Computed values

According to PET-OMat-S (machine-learned potential), AgCu2Sn4 in R-3m has a lowest optical phonon at the zone centre (negative if imaginary) of 47.80 cm⁻¹.